Formula, Space group, Case, Theory, Remark, Result
Ru, P63/mmc, "step edge parallel to [0001] between (10-10) terraces, one-layer step derived from non-reconstructed vicinal (3-1-20), 6.7 Å terraces capped by a narrowly spaced plane pair, second most energetically favorable edge termination at the PBEsol level, its lowest-coordination site being Ru with 5 nearest neighbors, results for the Ru atom having 5 neighbors inside a 3.15 Å radius", GGA-PBEsol, -, outward displacement from the bulk position normal to the vicinal surface -0.29 Å; average bond length change relative to bulk -4.1 %; centre of gravity of the occupied d states referenced to the Fermi energy -2.45 eV
the reaction MoCp(CO)(NO)* → MoCp(CO)* + NO* on Mo(321), -, -, optB88-vdW//rev-vdW-DF2, this method puts whole depositions too far uphill, "energy change of the surface reaction, each species adsorbed on its own -0.28 eV"
"O3≡Si• dangling bond near the SiO2/Si0.75Ge0.25(110) interface, with the Si0.75Ge0.25 pseudomorphically strained to Si", -, "4.3 Å into the amorphous SiO2 from interface 2, total charge 0, reaction: Si• + H2 → Si-H + H", HSE06, one path at one site in one model; the products have a lower arrangement; this method missed its lab check, reverse activation energy 0.07 eV
diamond cubic Si, Fd-3m, "S on Si's site next to interstitial C, charge +1, spin 1/2, about Cs symmetry, nucleus: Si with 4 Si at 2.35 to 2.36 Å, 3.37 Å from the atom with the most spin, mean of 2 alike", HSE06, the isotropic part lacks core polarization, smallest-magnitude principal value of the ²⁹Si hyperfine tensor -18.3 MHz; ²⁹Si A-tensor principal component of second-largest magnitude -18.6 MHz; ²⁹Si A-tensor eigenvalue of greatest magnitude -33.6 MHz
"N vacancy near the Si3N4/GaN interface, polar faces of GaN", -, "1.5 Å into the amorphous Si3N4 from interface 1, the Ga face, (0001), of GaN against Si3N4, total charge +2, reaction: H in the N vacancy → the vacancy + H on a nearby anion", r²SCAN, one path at one site in one model; only H's modes are counted; not checked against measurements, "change in forward barrier height due to zero-point energy, for hydrogen -0.092 eV; ZPE correction to E_a,fwd with D in place of H -0.065 eV; ΔZPE of the reverse barrier with hydrogen -0.191 eV; change in reverse barrier height due to zero-point energy, D case -0.135 eV; reaction ZPE change, products minus reactants, with ¹H 0.099 eV; ZPE correction to the reaction energy (D) 0.070 eV"
gaseous PH2(SMe), -, name: (methanethiolato)phosphine, binary-encounter-Bethe (BEB) theory on Hartree-Fock orbitals with an ωB97M-V threshold, not checked against measurements, Maxwellian electron-impact ionization rate coefficient at T_e = 2 eV 4.4e-16 m³/s; Maxwellian electron-impact ionization rate coefficient at T_e = 3 eV 3.2e-15 m³/s; Maxwellian electron-impact ionization rate coefficient at T_e = 5 eV 1.8e-14 m³/s; Maxwellian electron-impact ionization rate coefficient at T_e = 10 eV 8.6e-14 m³/s
a-Si3N4 with 4.3 NH2/nm² and 4.3 NH/nm², -, "reaction N-[C2H6ClSi]* + Ru(EtCp)2 → N-Ru(EtCp)* + [C2H6ClSi]EtCp (Ru(EtCp)2 = bis(ethylcyclopentadienyl)ruthenium) at a full inhibitor layer of dichlorodimethylsilane (bound by SiMe2Cl2 + H* → SiC2H6Cl* + HCl; 2.6 per nm²), less one molecule per cell,, 1.16 nm² supercell", HSE06-D3(BJ)//r2SCAN+rVV10, "not checked against measurements; from a constrained structure, not a true saddle; its edge-sharing tetrahedra may be unusually reactive; one patch of a glass that a learned potential made; the slab has a lower form", transition-state energy relative to the separated reactants 5.24 eV; activation barrier from the adsorbed state 6.25 eV
amorphous AlF3, -, "reaction Al(NMe2)2* + F* + Ga(NMe2)3(g) → Al(NMe2)3* + GaF(NMe2)2(g) at a top Al atom (originally bonded to 5 F), 1.39 nm² cell", rev-vdW-DF2//r2SCAN+rVV10, not checked against measurements; one site of one small amorphous model, ligand-uptake reaction energy 0.65 eV
zinc-blende GaP, -, "Ge_P, defects of charge -1 at 1 × 10²⁰ cm⁻³, no scattering by free electrons or holes", HSE06 (partly with r2SCAN force constants) + T-matrix and Boltzmann transport, the same calculation in r2SCAN missed its lab check on dopants that give free carriers; the defect's scattering is probably a little low, average rate of phonon scattering by defects at 0.5 THz 0.0042 ns⁻¹; average rate of phonon scattering by defects at 1 THz 0.083 ns⁻¹; average rate of phonon scattering by defects at 1.5 THz 0.63 ns⁻¹; average rate of phonon scattering by defects at 2 THz 4.6 ns⁻¹; average rate of phonon scattering by defects at 3 THz 50 ns⁻¹
"Sb-alloyed Ta(110), with a top-layer Sb fraction of 0.25", -, -, GGA-PBEsol, the added element's arrangement is assumed, work function φ 4.26 eV
one N atom replacing one O atom in amorphous In-Ga-Zn oxide (In:Ga:Zn atomic ratio 4:1:1), -, -, HSE06, "a learned potential made the glass; not checked against measurements, and a related check on crystals missed; only 7 of 14 sites gave a value; the sites that gave a value needn't be typical", standard deviation across sites of the reaction energy ΔE for V_O (q = 0) + ½N2 → filled vacancy (q = -1) at E_F = E_CBM 0.43 eV
amorphous indium-gallium oxide (1:1 In:Ga), -, "O atom (bonded to 3 Ga; 3.64 Å from the defect) at interstitial H (charge -1; as a hydroxyl; nearest metals Ga at 2.4 Å, Ga at 2.4 Å, Ga at 2.6 Å, In at 2.9 Å and In at 3.1 Å)", LAK on r2SCAN geometries, "such values missed their lab check; a learned potential made the glass; it may ionize in a larger cell; metals trap two of the electrons, and in HSE06 such forms are almost never as stable as charge +1; includes a lasting rearrangement of the glass", NQCC C_Q for ¹⁷O 5.74 MHz